Computed values

Formula	Symmetry	Functional	Calculated whole band gap of the insulating spin [eV]
Li2MnScSe4	No. 10	r2SCAN	1.48
Rb3Cu2F6	No. 139	r2SCAN	2.11
HfCoRhSn	F-43m	r2SCAN	0.69
LiPbNp2O8	No. 12	r2SCAN	1.30